We ran DD-RSH-CAM on interstitial Ar in monoclinic As2Se3 (space group P21/c) (remark: the guest may have taken a host atom's site) and found that its shortest Ar–Se bond length, q = +2 is 3.28 Å.